First-principles data

Calculations on V2TiC2 (space group Immm, #71) with r2SCAN yield a theoretical density of 5.22 g/cm^3, an energy above the lowest-energy combination of other phases of 13 meV/atom, an atomization energy per atom of 6.58 eV atom⁻¹ and a N(EF) of 0.36 per eV per atom. Calculations on a neutral Pd vacancy in PdSn2 (space group F-43m) with r2SCAN yield a change in net magnetic moment per vacancy of 0.00 μB. Calculations on B3AsP2 (space group Cmc21, #36) with the study of doping limits (r2SCAN, against HSE06's band edges) yield an n-type Fermi-level pinning position below the conduction band edge of -0.21 eV and a p-type pinning energy relative to the VBM of -1.19 eV. With r2SCAN+D4, we obtain for Ta24AlLi6Se49 (space group Cm, #8) (remark: the magnetic order is undecided) a site magnetic moment (max.) of 0.22 μB, a μ_0M_s of 0.01 T, a Fermi-level spin polarization magnitude of 28 % and a min(E_non-FM) − EFM of 0.0 meV per magnetic atom. With r2SCAN, we obtain for the (001) face of Ru2CuI6 (space group Cm, #8) (slab: large) a ΔE_H* (r2SCAN) of 0.32 eV, a CO adsorption energy (r2SCAN) of -0.58 eV and a ΔE(H*) − ΔE(CO*) computed with r2SCAN of 0.90 eV. With HSE06, we obtain for Y2Ge2O7 (yttrium pyrogermanate) (space group C2/m, #12) a calculated bandgap energy of 5.94 eV. With r2SCAN, we obtain for a H_i center in MnFe2Ge (space group Cmcm, #63) a change in the cell's net magnetic moment due to a single hydrogen interstitial of -1.02 μB and a loss of net moment upon insertion of a single hydrogen atom of 1.02 μB. With PBEsol, we obtain for the (20-21) face of RePtN2 (space group P63/mmc, #194) a surface energy per unit area of 2.70 J/m^2. Calculations on LiNbO3-type FeGaO3 (space group R3c) with r2SCAN+U with spin-orbit coupling yield a weak FM moment per magnetic site of 0.051 μB and a canting angle of the magnetic moments of 0.59 degrees. Calculations on AlGa5Sb5As (space group Pmm2, #25) with r2SCAN+rVV10 yield a mean atomic volume of 27.5 A^3/atom. Calculations on SnHf7O15 (space group P21, #4) with r2SCAN yield a formation enthalpy of -3.55 eV atom⁻¹. Calculations on CaO2 (calcium peroxide) (space group C2/c, #15) with HSE06 yield a calculated bandgap energy of 5.20 eV.